First-principles data

Compound, Symmetry, Method, Total magnetic moment per atom [μ_B/atom]
Be12Sn2O15, P3m1, r²SCAN, 0.0
OF2, Aea2, HSE06+D3, 0.0
tetragonal BaOsIrB₂, "I4̄m2, no. 119", r2SCANh, 0.0
cubic Ti₂WTl, "Fm3̄m, no. 225", r²SCAN, 0.0